Within r2SCAN+rVV10, the reaction Se-Se + HF → Se-F + H-Se of one molecule with one Se-Se bond in amorphous GeSe2 (at one 2.36 Å bond picked as typical, with the attacked Se bonded to 1 Se and 1 Ge, and the leaving Se to 1 Ge and 1 Se at an angle of 98° to the bond, before the molecule comes) (remark: a learned potential made the glass) is found to have a Bader charge on Se at the site of attack of -0.23 e and a Bader charge q(Se) of the leaving atom of -0.23 e.